First-principles data

r²SCAN+rVV10 predicts that CsCa2Cl5 in Immm has an electron effective mass m* of 0.78 mₑ.
r2SCAN gives Mo2Nb4Ta3 in C2/m a lightness (L*) of 79, a CIELAB a* of 1, a b* coordinate in CIELAB colour space of 0.00 and a CIELAB chroma C* of 1.
r2SCAN predicts that CaFr2H4 in I4/mmm has an E_form of -0.41 eV atom⁻¹.
r2SCAN gives CsO3 in P21/c an electron effective mass m* of 14.00 mₑ.
r2SCAN predicts that SnGaAg2Sr in Imm2 has an imaginary part of the dielectric constant due to interband transitions at 0.5 eV of 29, an imaginary part of the dielectric constant due to interband transitions at 0.75 eV of 21, an imaginary part of the dielectric constant due to interband transitions at 1 eV of 20, an imaginary part of the dielectric constant due to interband transitions at 1.25 eV of 18, an imaginary part of the dielectric constant due to interband transitions at 1.5 eV of 18 and an imaginary part of the dielectric constant due to interband transitions at 2 eV of 22.
r2SCAN gives Sc2Pt4GaSn in Amm2 a C44 of 60.1 GPa, a C55 of 70.7 GPa and a C66 of 49.7 GPa.
r²SCAN+U predicts that Nb2FeO6 in Pbcn has a Fe-site Vzz of 20.4 ×10²¹ V/m², an electric field gradient asymmetry η at the iron nucleus of 0.33, a Nb-site Vzz of 7.12 ×10²¹ V/m², an electric field gradient asymmetry η at the niobium nucleus of 0.18, an absolute value of eQV_zz/h at the niobium nucleus of 55.1 MHz and a highest NQR transition frequency for Nb of 9.15 MHz.
r2SCAN gives HfN in P63/mmc an E_form of -1.87 eV atom⁻¹. As measured, HfN (Fm-3m) has a formation enthalpy of -373.6 kJ/mol, or -1.936 eV/atom (298.15 K).
r2SCAN gives Rh6LaGeSi3 in P-6m2 an imaginary part of the dielectric constant due to interband transitions at 0.5 eV of 21, an imaginary part of the dielectric constant due to interband transitions at 0.75 eV of 36, an imaginary part of the dielectric constant due to interband transitions at 1 eV of 28, an imaginary part of the dielectric constant due to interband transitions at 1.25 eV of 26, an imaginary part of the dielectric constant due to interband transitions at 1.5 eV of 24 and an imaginary part of the dielectric constant due to interband transitions at 2 eV of 23.
r2SCAN gives SrScPt2Ga in I-4m2 a N(EF) with SOC of 0.52 per eV per atom.
r2SCAN predicts that CuNi4W in C2/m has a calculated band-gap energy (incl. SOC) of 0.00 eV.
r2SCAN predicts that SnCoLa in C2/m has a modulus of rigidity (G) of 28.0 GPa, a Young's modulus of 71.5 GPa, a Poisson's ratio ν of 0.28, a density of 7.50 g/cm³, a bulk modulus under hydrostatic loading of 46.6 GPa and an elastic anisotropy (universal index) of 3.0.
r²SCAN with spin–orbit coupling gives Cd3AgPS6 in Cc a valence-band spin splitting Δv of 0.00 meV, a valence-band spin-splitting strength αv of 0.08 eV Å and a conduction band spin-splitting energy of 0.00 meV.
r²SCAN+rVV10 predicts that CoYCsS3 in Cmcm has an electron effective mass for density of states calculations of 4.5 mₑ, an electron effective density of states (Nc) at 300 K of 2.4e+20 cm⁻³, an energy separation to the next conduction band of the same spin of 0.17 eV, a hole mass of 1.5 mₑ, an effective hole mass for density of states calculations of 2.9 mₑ and an effective density of states in the valence band at 300 K of 1.2e+20 cm⁻³.
r2SCAN gives Mn2DyGe2 in I4/mmm an E_form of -0.59 eV atom⁻¹.
r²SCAN+U predicts that Yb2CuS2O14Te2 in P-1 has a maximum sphere-projected spin moment of 0.94 μ_B.
r2SCAN gives InBa2F7 in P21/c a minimum In–F interatomic distance of 2.11 Å and a minimum Ba–F interatomic distance of 2.58 Å.
HSE06 gives ZnCuCl4 in P-1 a size of the largest magnetic moment inside any copper atomic sphere of 0.66 μ_B.
r2SCAN predicts that KNa4F5 in C2/m has a formation energy relative to the convex hull of 34 meV atom⁻¹, an E_coh of 3.87 eV atom⁻¹ and a density of 2.79 g/cm³.
r2SCAN predicts that BePbGeO4 in Cm has an E_form of -2.01 eV atom⁻¹.
r2SCAN predicts that Ba3Al2(PO4)4 in P-1 has an atomic volume of 14.5 Å3/atom.
r²SCAN shifted to the HSE06 gap gives YMgO4B in Pnma an E_onset (direct absorption, α = 1/μm) of 6.41 eV, a calculated offset of the absorption onset above the band gap of 0.28 eV, an E_onset (direct absorption, α = 10/μm) of 7.56 eV, an α_direct at λ = 589 nm of 0.00 per μm and an ideal solar conversion efficiency of a 0.5 micron thick PV cell without phonon-assisted absorption of 0.0 %.
r2SCAN gives NiZrP2 in P4/nmm a lightness (L*) of 79, a CIELAB a* of 0.00, a b* coordinate in CIELAB colour space of 2 and a CIELAB chroma C* of 2.
r2SCAN gives ZnNiCoNb in F-43m a Nb atomic magnetic moment μ(Nb) of 0.04 μ_B, a Co atomic magnetic moment μ(Co) of 1.45 μ_B and a Ni atomic magnetic moment μ(Ni) of 0.59 μ_B.